DFT results

Formula & Symmetry & Case & Method & Remark & Result \\
\hline
GaSiO3 & P-31m & +1.5% shear strain between [1-100] and [0001] & HLE17 & - & hole conductivity effective mass (directional harmonic mean) 0.662 m0 \\
wolframite-type MgWO4 & P2/c & - & DFT (PBEsol) & doubtful: two programs disagree under PBEsol & hole conductivity effective mass (directional harmonic mean) 3.856 m0 \\
LaFBr2 & R3m, #160 & - & r2SCAN+D3(BJ) & - & hole conductivity effective mass (directional harmonic mean) 0.950 m0 \\
ordered PbSe0.8Te0.2 & R3m, #160 & - & r2SCAN meta-GGA & - & hole conductivity effective mass (directional harmonic mean) 1.571 m0 \\
alpha-Zn2V2O7 & - & at p = 1.5 GPa & DFT (PBEsol) & - & hole conductivity effective mass (directional harmonic mean) 1.902 m0 \\
C14F8S2 & P21/c & - & DFT-LDA & doubtful: it relaxed to a cell whose proportions differ from the given one's by over 8% & hole conductivity effective mass (directional harmonic mean) 4.500 m0 \\
Ba2HfZrF12 & C222, #21 & - & DFT (PBEsol) & doubtful & hole conductivity effective mass (directional harmonic mean) 1.784 m0 \\
AlPO4 & P6222 & - & r2SCAN meta-GGA & doubtful & hole conductivity effective mass (directional harmonic mean) 2.803 m0 \\
ordered Ti0.5Zr0.5O2 & C2/m, #12 & under uniaxial strain of +3% in the [001] direction, other dimensions fixed & r2SCAN meta-GGA & - & hole conductivity effective mass (directional harmonic mean) 2.386 m0; median ħω of optical transitions 7.182 eV; strain energy per atom 9.708 meV per atom; uniaxial tensile stress (negative in compression) 7.747 GPa \\
InGa7Se7S & P3m1, #156 & at p = 6 GPa & PBEsol+D3 & - & hole conductivity effective mass (directional harmonic mean) 0.222 m0 \\
C5H4O3 & P21/c & at 6 GPa & vdW-DF2 & - & hole conductivity effective mass (directional harmonic mean) 3.458 m0 \\
CdHg3Mg4S2Se6 & Cm, #8 & under uniaxial strain of +2% in the [010] direction, other dimensions fixed & DFT (PBEsol) & doubtful: the gap is so narrow that the bands may be inverted & hole conductivity effective mass (directional harmonic mean) 0.132 m0 \\
SnGeSTe & Pm, #6 & +3% [010] uniaxial strain & vdW-DF-C09 & - & hole conductivity effective mass (directional harmonic mean) 0.229 m0 \\
BaBiCuTe2Se & Cmc21, #36 & - & DFT (PBEsol) & - & hole conductivity effective mass (directional harmonic mean) 0.545 m0 \\
K2PbZn2S4 & C2/m, #12 & - & r2SCAN meta-GGA & - & hole conductivity effective mass (directional harmonic mean) 1.038 m0 \\
ordered Sr0.5Ca0.5O & R-3m, #166 & (0001) plane strained biaxially by +2%, remaining dimensions unchanged & DFT (PBEsol) & - & hole conductivity effective mass (directional harmonic mean) 0.888 m0; strain energy per atom 8.365 meV per atom; ⟨σ∥⟩ (tension positive) 4.512 GPa \\
BiIrF6 & R-3 & - & DFT (PBEsol) & - & hole conductivity effective mass (directional harmonic mean) 2.690 m0 \\
ScGa2N3 & Amm2, #38 & lattice fixed to that of ScAl2N3 & DFT (PBEsol) & - & hole conductivity effective mass (directional harmonic mean) 0.375 m0 \\
C2H9N4O4Bi & Cc, #9 & - & optB88-vdW & doubtful & hole conductivity effective mass (directional harmonic mean) 3.464 m0 \\
MgLaAlO4 & Aem2, #39 & - & DFT (PBEsol) & doubtful & hole conductivity effective mass (directional harmonic mean) 1.505 m0 \\
K4Au2PBi & Amm2, #38 & +1% [100] uniaxial strain & HSE06 hybrid DFT & doubtful & hole conductivity effective mass (directional harmonic mean) 1.090 m0 \\
WMoAs2Br2 & P3m1, #156 & (0001) in-plane biaxial strain of -1% & r2SCAN+rVV10 & - & hole conductivity effective mass (directional harmonic mean) 1.907 m0; strain energy per atom 2.746 meV per atom; ⟨σ∥⟩ (tension positive) -2.089 GPa \\
C4H6N4O3S2 & P-1, #2 & at p = 1 GPa & DFT-LDA & doubtful & hole conductivity effective mass (directional harmonic mean) 5.187 m0 \\
pyrochlore Sc2Si2O7 & Fd-3m, #227 & under +4.5% shear between [001] and [110] & SCAN & doubtful & hole conductivity effective mass (directional harmonic mean) 1.408 m0 \\
PbGe2Cl6 & C2/m, #12 & -2% [100] uniaxial strain & rev-vdW-DF2 & - & hole conductivity effective mass (directional harmonic mean) 2.930 m0 \\
Ga5N2P2As & Imm2, #44 & -1% [010] uniaxial strain & r2SCAN meta-GGA & doubtful & hole conductivity effective mass (directional harmonic mean) 0.227 m0 \\
C2N4O4S3 & C2/c, #15 & (001) plane strained biaxially by -3%, remaining dimensions unchanged & DFT-LDA & - & hole conductivity effective mass (directional harmonic mean) 4.732 m0 \\
Ga2Al4P3Sb3 & P-4m2, #115 & P-4m2 ordering, 22% unlike pairs & TASK & - & hole conductivity effective mass (directional harmonic mean) 0.253 m0 \\
ordered MgTe0.2Se0.8 & Immm, #71 & (100) plane strained biaxially by +2%, remaining dimensions unchanged & DFT (PBEsol) & - & hole conductivity effective mass (directional harmonic mean) 0.413 m0; strain energy per atom 7.427 meV per atom; ⟨σ∥⟩ (tension positive) 2.726 GPa \\
Lu2SSe2 & Immm, #71 & +2% [001] uniaxial strain & AM05 & - & hole conductivity effective mass (directional harmonic mean) 0.333 m0 \\
K5AgO2Se & P4/mmm, #123 & - & AK13 & doubtful & hole conductivity effective mass (directional harmonic mean) 3.454 m0 \\
NaAgI6 & P-1, #2 & - & DFT (PBEsol) & doubtful & hole conductivity effective mass (directional harmonic mean) 0.254 m0 \\